Simulation summary

PBEsol run on cubic Rb2PbZnF6 in Fm-3m, cubic finished: bulk modulus B0 = 59 GPa
N12 run on rhombohedral ordered Cd0.25Hg0.75Se0.25Te0.75 in R3m, rhombohedral finished: bulk modulus B0 = 39 GPa
PBEsol run on tetragonal BaAl2Zn2 in I4/mmm, tetragonal finished: bulk modulus B0 = 56 GPa
Stillinger-Weber (force field) run on Cd3Zn2S4Te in R3m finished: bulk modulus B0 = 76 GPa
PET-OMAD-S+D3(BJ) (machine-learned potential) run on monoclinic ZrPt2S2Se4 in Cm, monoclinic finished: bulk modulus B0 = 54 GPa
HSE06 run on Ca4Ni in Pm-3m finished: bulk modulus B0 = 24 GPa
PET-OMat-S (machine-learned potential) run on Nb2FeNiSn2 in I-42d finished: bulk modulus B0 = 147 GPa
PBEsol run on monoclinic ordered In0.25Ga0.25Al0.5Sb0.5As0.5 in Cm, monoclinic finished: bulk modulus B0 = 57 GPa
PBEsol run on monoclinic PbMgSnHgTe4 in P2/m, monoclinic finished: bulk modulus B0 = 48 GPa
PBEsol run on MgHg3S4 in I-42m finished: bulk modulus B0 = 59 GPa
PET-OMat-S (machine-learned potential) run on triclinic Sn3As2Se3S3 in P1, triclinic finished: bulk modulus B0 = 31 GPa
PET-OMAD-S (machine-learned potential) run on tetragonal BaCuAl6 in P4/mmm, tetragonal finished: bulk modulus B0 = 62 GPa
PBEsol run on tetragonal CaRuCoSi2 in I-4m2, tetragonal finished: bulk modulus B0 = 126 GPa
SevenNet-l3i5+D3(BJ) (machine-learned potential) run on trigonal Hf2ZrS4Se2 in P3m1, trigonal finished: bulk modulus B0 = 43 GPa
PET-MAD-S 1.6 (machine-learned potential) run on PbSnZn2Te4 in C2/m finished: bulk modulus B0 = 46 GPa
PBEsol+SOC run on rhombohedral CaPdH6 in R-3m, rhombohedral finished: bulk modulus B0 = 44 GPa
PET-OMat-S (machine-learned potential) run on monoclinic Sc4Zr2Pd5Pt in C2/m, monoclinic finished: bulk modulus B0 = 116 GPa
PBEsol run on Cu2CdGeSe3Te in Cm finished: bulk modulus B0 = 62 GPa
PET-MAD-S 1.6 (machine-learned potential) run on trigonal Mo5W4 in P-3m1, trigonal finished: bulk modulus B0 = 211 GPa
PBEsol run on hexagonal CaPd2Ga3 in P6/mmm, hexagonal finished: bulk modulus B0 = 103 GPa
PET-OMat-S (machine-learned potential) run on rhombohedral Au3TeSe3Br in R3m, rhombohedral finished: bulk modulus B0 = 16 GPa
PBEsol run on cubic KNa2As in Fm-3m, cubic finished: bulk modulus B0 = 23 GPa
PET-OMat-S (machine-learned potential) run on triclinic Ti2NiAl9 in P-1, triclinic finished: bulk modulus B0 = 96 GPa
PBEsol run on La4PdAg3 in P4/mmm finished: bulk modulus B0 = 62 GPa